Simulation summary

Crystal	Case	Method	Remark	Result
Si-Si bond cleavage by aqueous OH⁻ at SiH2-SiH2 in the SiH2(SiH2)5 ring cluster model of amorphous silicon	extra explicit waters: 3, etchant: 1 M, mechanism: associative	r²SCAN-D4/SMD//B3LYP-D4	this method missed its lab check; the change with temperature is unreliable	lg(k/s⁻¹) per bond from Eyring theory at 80 °C and c(etchant) = 1 mol/L 3.5
aqueous-phase scission of the silicon–germanium bond in SiH2(OH)-GeH3 (a molecular model for SiGe) by the HF2⁻ ion	extra explicit waters: 3, etchant: 1 M, mechanism: associative	ωB97M-V/C-PCM//B3LYP-D4	this method missed its lab check; the change with temperature is unreliable; ωB97M-V's barriers for Ge and SiGe are far above those from measured etch rates	lg(k/s⁻¹) per bond from Eyring theory at 80 °C and c(etchant) = 1 mol/L 3.8
aqueous cleavage of the Ga-O bond of [Ga(OH)3-OSi(OH)3]⁻ (a cluster model of a silicate of Ga) by acid hydrolysis with H3O⁺	hydrolytic pathway, 1 M etchant, 3 added explicit waters	ωB97M-V/C-PCM//B3LYP-D4	this method missed its lab check; the change with temperature is unreliable; the metal has fewer neighbors than in many solids, so may react far more easily than its film; the metal may hold too few waters; ωB97M-V's barriers on metals are below measured ones; forms with a further bridge, which can be much lower, were left out	lg(k/s⁻¹) per bond from Eyring theory at 80 °C and c(etchant) = 1 mol/L 8.3; lg(k/s⁻¹) per bond from Eyring theory at 160 °C and c(etchant) = 1 mol/L 9.2
H3PO4-mediated Si–O bond cleavage of Si(OH)2F-OH in water	extra explicit waters: 3, etchant: 1 M, mechanism: associative	PBE0-D3(BJ)/SMD//B3LYP-D4	this method missed its lab check; the change with temperature is unreliable	lg(k/s⁻¹) per bond from Eyring theory at 80 °C and c(etchant) = 1 mol/L 4.9; lg(k/s⁻¹) per bond from Eyring theory at 160 °C and c(etchant) = 1 mol/L 4.5
the aqueous cleavage of the Si-Si bond of Si(SiH3)F2-SiH3 (a cluster model of silicon) by HO2⁻ (keeping its O-O bond)	3 further explicit waters, etchant at 1 mol/L, associative path	DLPNO-CCSD(T)/CBS//B3LYP-D4 plus ωB97M-V/SMD solvation	this method missed its lab check; the change with temperature is unreliable; rough, as its top isn't a saddle	lg(k/s⁻¹) per bond from Eyring theory at 80 °C and c(etchant) = 1 mol/L 3.1
aqueous oxidation of the Si-H bond of Si(SiH3)(CH3)(OH)-H (a cluster model of silicon with carbon) by HO2⁻	reactants plus 3 explicit H2O, etchant conc. 1 M, multistep oxidative route	PBE0-D3(BJ)/SMD//B3LYP-D4	this method missed its lab check; the change with temperature is unreliable	lg(k/s⁻¹) per bond from Eyring theory at 80 °C and c(etchant) = 1 mol/L 3.9
aqueous-phase scission of the germanium–silicon bond in GeH(GeH3)2-SiH3 (a molecular model for SiGe) by the HF2⁻ ion	3 additional explicit water molecules, 1 M etchant, direct pathway without adduct formation	LC-ωPBE-D3(BJ)/SMD//B3LYP-D4	this method missed its lab check; the change with temperature is unreliable; ωB97M-V's barriers for Ge and SiGe are far above those from measured etch rates	lg(k/s⁻¹) per bond from Eyring theory at 80 °C and c(etchant) = 1 mol/L -17.3
H3PO4-mediated Si–O bond scission in the SiO2 model cluster SiF3-OSi(OSiH3)3 in water	extra explicit waters: 3, etchant: 1 M, mechanism: associative	r²SCAN-D4/SMD//B3LYP-D4	this method missed its lab check; the change with temperature is unreliable	lg(k/s⁻¹) per bond from Eyring theory at 80 °C and c(etchant) = 1 mol/L 4.7; lg(k/s⁻¹) per bond from Eyring theory at 160 °C and c(etchant) = 1 mol/L 4.1
the aqueous cleavage of the Si-N bond of Si(NH2)3-NHSiH3 (a cluster model of silicon nitride) by two HF	3 further explicit waters, etchant at 1 mol/L, its parts already together, associative path	LC-ωPBE-D3(BJ)/SMD//B3LYP-D4	this method missed its lab check; the change with temperature is unreliable; probably overstates the barrier, as another protonated group would leave first; ωB97M-V's Si-N barriers are far below those from measured etch rates	log10 of the per-bond transition state theory rate in s⁻¹ at 80 °C with 1 M preformed etchant complex 5.3
the aqueous cleavage of the Si-C bond of Si(OH)3-C≡CH (a cluster model of a low-k film, as made or after a plasma) by HF	3 further explicit waters, etchant at 1 mol/L, associative path	DLPNO-CCSD(T)/CBS//B3LYP-D4 plus ωB97M-V/SMD solvation	this method missed its lab check; the change with temperature is unreliable	lg(k/s⁻¹) per bond from Eyring theory at 80 °C and c(etchant) = 1 mol/L -2.3
aqueous cleavage of the Si-O bond of Si(CH3)(OCH3)(CH2OC(O)(C(CH3)(=CH2)))-OCH3 by OH⁻	extra explicit waters: 3, etchant: 1 M, mechanism: associative	r²SCAN-D4/SMD//B3LYP-D4	this method missed its lab check; the change with temperature is unreliable	lg(k/s⁻¹) per bond from Eyring theory at 80 °C and c(etchant) = 1 mol/L 3.2
HF attack on cluster-modeled low-k organosilicate (SiF3-CH3) in water with Si-C bond rupture	no further explicit waters, etchant at 1 mol/L, direct path with no adduct	ωB97M-V/C-PCM//B3LYP-D4	this method missed its lab check; the change with temperature is unreliable	lg(k/s⁻¹) per bond from Eyring theory at 80 °C and c(etchant) = 1 mol/L -14.4
aqueous-phase scission of the silicon–oxygen bond in Si(OH)3-OSiH3 (a molecular model for SiO2) by the OH⁻ ion	extra explicit waters: 2, etchant: 1 M, mechanism: associative	LC-ωPBE-D3(BJ)/SMD//B3LYP-D4	this method missed its lab check; the change with temperature is unreliable	lg(k/s⁻¹) per bond from Eyring theory at 80 °C and c(etchant) = 1 mol/L 4.8
F⁻ attack on a GeHF2-SiH3 cluster representing SiGe with Ge–Si bond rupture in aqueous medium	extra explicit waters: 3, etchant: 1 M, mechanism: associative	r²SCAN-D4/SMD//B3LYP-D4	this method missed its lab check; the change with temperature is unreliable; B3LYP-D4 and ωB97M-V disagree, so the saddle may be misplaced; ωB97M-V's barriers for Ge and SiGe are far above those from measured etch rates	lg(k/s⁻¹) per bond from Eyring theory at 80 °C and c(etchant) = 1 mol/L -8.9
the aqueous oxidation of the Si-Si bond of Si(SiH3)(PH2)(OH)-SiH3 (a cluster model of silicon with phosphorus) by H2O2	3 further explicit waters, etchant at 1 mol/L, multistep oxidation	LC-ωPBE-D3(BJ)/SMD//B3LYP-D4	this method missed its lab check; the change with temperature is unreliable	lg(k/s⁻¹) per bond from Eyring theory at 80 °C and c(etchant) = 1 mol/L -5.5
aqueous cleavage of the Ge-O bond of Ge(GeH3)3-OH (a cluster model of germanium) by F⁻	extra explicit waters: 3, etchant: 1 M, mechanism: associative	r²SCAN-D4/SMD//B3LYP-D4	this method missed its lab check; the change with temperature is unreliable	lg(k/s⁻¹) per bond from Eyring theory at 80 °C and c(etchant) = 1 mol/L 1.2
aqueous-phase scission of the germanium–oxygen bond in Ge(OH)F2-OGe(OH)3 (a molecular model for GeO2) by the OH⁻ ion	extra explicit waters: 3, etchant: 1 M, mechanism: associative	r²SCAN-D4/SMD//B3LYP-D4	this method missed its lab check; the change with temperature is unreliable	lg(k/s⁻¹) per bond from Eyring theory at 80 °C and c(etchant) = 1 mol/L 5.7
hydrolysis of the Si–N bond in the silicon nitride cluster model Si(NHSiH3)2(NH2)-NHSiH3 by water in aqueous solution	+3 explicit H2O, pure H2O, associative	PBE0-D3(BJ)/SMD//B3LYP-D4	this method missed its lab check; the change with temperature is unreliable; ωB97M-V's Si-N barriers are far below those from measured etch rates	lg(k/s⁻¹) per bond from Eyring theory in pure H2O at 80 °C -0.5; lg(k/s⁻¹) per bond from Eyring theory in pure H2O at 160 °C 0.3
HF-mediated Ge–O bond scission in the GeO2 model cluster GeCl3-OGeH3 in water	extra explicit waters: 3, etchant: 1 M, mechanism: associative	PBE0-D3(BJ)/SMD//B3LYP-D4	this method missed its lab check; the change with temperature is unreliable	lg(k/s⁻¹) per bond from Eyring theory at 80 °C and c(etchant) = 1 mol/L 4.2
Si-N cleavage reaction in the SiN_x wet etch by aqueous H3PO4 (model cluster Si(NH2)2(OH)-NH2)	extra explicit waters: 3, etchant: 1 M, mechanism: associative	PBE0-D3(BJ)/SMD//B3LYP-D4	this method missed its lab check; the change with temperature is unreliable; ωB97M-V's Si-N barriers are far below those from measured etch rates	lg(k/s⁻¹) per bond from Eyring theory at 80 °C and c(etchant) = 1 mol/L 6.4; lg(k/s⁻¹) per bond from Eyring theory at 160 °C and c(etchant) = 1 mol/L 7.8
aqueous cleavage of the Si-O bond of SiF3-OSO2OH (a cluster model of SiO2 in sulfuric acid) by acid hydrolysis with H3O⁺	extra explicit waters: 3, etchant: 1 M, mechanism: associative	PBE0-D3(BJ)/SMD//B3LYP-D4	this method missed its lab check; the change with temperature is unreliable; a lower path may exist; probably too high, as the hydronium must stay beside the bond	lg(k/s⁻¹) per bond from Eyring theory at 80 °C and c(etchant) = 1 mol/L 8.1; lg(k/s⁻¹) per bond from Eyring theory at 160 °C and c(etchant) = 1 mol/L 6.9
aqueous oxidation of the Ge-Ge bond of Ge(SiH3)2(OH)-GeH3 (a cluster model of SiGe) by peracetic acid	oxidation by a one-step mechanism, 1 mol dm⁻³ etchant, 3 explicit water molecules added	PBE0-D3(BJ)/SMD//B3LYP-D4	this method missed its lab check; the change with temperature is unreliable; B3LYP-D4 and ωB97M-V disagree, so the saddle may be misplaced; ωB97M-V's barriers for Ge and SiGe are far above those from measured etch rates	lg(k/s⁻¹) per bond from Eyring theory at 80 °C and c(etchant) = 1 mol/L -5.8
aqueous cleavage of the Sn-O bond of Sn(CH3)(OH)2-OSn(OH)2CH3 (a cluster model of a tin-oxo resist) by HF2⁻	3 extra explicit H2O, [etchant] = 1 M, incoming ligand coordinates to the metal first	PBE0-D3(BJ)/SMD//B3LYP-D4	this method missed its lab check; the change with temperature is unreliable; the metal has fewer neighbors than in many solids, so may react far more easily than its film; the metal may hold too few waters; ωB97M-V's barriers on metals are below measured ones; forms with a further bridge, which can be much lower, were left out	lg(k/s⁻¹) per bond from Eyring theory at 80 °C and c(etchant) = 1 mol/L 8.7
the aqueous oxidation of the Ge-H bond of Ge(GeH3)(OH)2-H (a cluster model of germanium) by H2O2	3 further explicit waters, etchant at 1 mol/L, one-step oxidation	LC-ωPBE-D3(BJ)/SMD//B3LYP-D4	this method missed its lab check; the change with temperature is unreliable; B3LYP-D4 and ωB97M-V disagree, so the saddle may be misplaced; ωB97M-V's barriers for Ge and SiGe are far above those from measured etch rates	lg(k/s⁻¹) per bond from Eyring theory at 80 °C and c(etchant) = 1 mol/L -16.5
the aqueous cleavage of the Si-N bond of Si(NH2)F2-NH2 (a cluster model of silicon nitride) by F⁻	3 further explicit waters, etchant at 1 mol/L, associative path	ωB97M-V/C-PCM//B3LYP-D4	this method missed its lab check; the change with temperature is unreliable; ωB97M-V's Si-N barriers are far below those from measured etch rates	lg(k/s⁻¹) per bond from Eyring theory at 80 °C and c(etchant) = 1 mol/L 3.8
GeH2F-GeH3 + HO2⁻ reaction (aqueous Ge-Ge oxidation, cluster model of Ge)	reactants plus 3 explicit H2O, etchant conc. 1 M, multistep oxidative route	r²SCAN-D4/SMD//B3LYP-D4	this method missed its lab check; the change with temperature is unreliable; ωB97M-V's barriers for Ge and SiGe are far above those from measured etch rates	lg(k/s⁻¹) per bond from Eyring theory at 80 °C and c(etchant) = 1 mol/L 6.8
Si-N bond breaking by acid hydrolysis (H3O⁺ in water, Si3N4 cluster model Si(OH)3-NHSiF3)	extra explicit waters: 3, etchant: 1 M, mechanism: associative	r²SCAN-D4/SMD//B3LYP-D4	this method missed its lab check; the change with temperature is unreliable; probably too high, as the hydronium must stay beside the bond; ωB97M-V's Si-N barriers are far below those from measured etch rates	lg(k/s⁻¹) per bond from Eyring theory at 80 °C and c(etchant) = 1 mol/L -0.2; lg(k/s⁻¹) per bond from Eyring theory at 160 °C and c(etchant) = 1 mol/L 0.5
the aqueous cleavage of the Si-As bond of Si(OH)3-AsH2 (a cluster model of arsenic-doped silicon) by water	3 further explicit waters, in pure water, associative path	ωB97M-V/C-PCM//B3LYP-D4	this method missed its lab check; the change with temperature is unreliable	lg(k/s⁻¹) per bond from Eyring theory in pure H2O at 80 °C 1.0; lg(k/s⁻¹) per bond from Eyring theory in pure H2O at 160 °C 1.9
HF/H3PO4-induced Si–O scission in SiF3-OSiH3 (a cluster mimicking SiO2) in aqueous medium	reactants plus 3 explicit H2O, preformed etchant complex conc. 1 M, associative mechanism	LC-ωPBE-D3(BJ)/SMD//B3LYP-D4	this method missed its lab check; the change with temperature is unreliable	log10 of the per-bond transition state theory rate in s⁻¹ at 80 °C with 1 M preformed etchant complex 5.7; log10 of the per-bond transition state theory rate in s⁻¹ at 160 °C with 1 M preformed etchant complex 5.2
Si-Si scission by HF(aq) (Si model cluster: Si(SiH3)2(OH)-SiH3)	extra explicit waters: 3, etchant: 1 M, mechanism: associative	ωB97M-V/C-PCM//B3LYP-D4	this method missed its lab check; the change with temperature is unreliable	lg(k/s⁻¹) per bond from Eyring theory at 80 °C and c(etchant) = 1 mol/L -4.1
scission of the Si-N bond of Si(NHSiH3)2(OH)-NHSiH3 (a Si3N4 model cluster) by NH2O⁻ in aqueous solution	extra explicit waters: 3, etchant: 1 M, mechanism: associative	PBE0-D3(BJ)/SMD//B3LYP-D4	this method missed its lab check; the change with temperature is unreliable; ωB97M-V's Si-N barriers are far below those from measured etch rates	lg(k/s⁻¹) per bond from Eyring theory at 80 °C and c(etchant) = 1 mol/L 3.7
scission of the Si-N bond of Si(NH2)(OH)2-NH2 (a Si3N4 model cluster) by OH⁻ in aqueous solution	extra explicit waters: 3, etchant: 1 M, mechanism: associative	PBE0-D3(BJ)/SMD//B3LYP-D4	this method missed its lab check; the change with temperature is unreliable; ωB97M-V's Si-N barriers are far below those from measured etch rates	lg(k/s⁻¹) per bond from Eyring theory at 80 °C and c(etchant) = 1 mol/L 3.7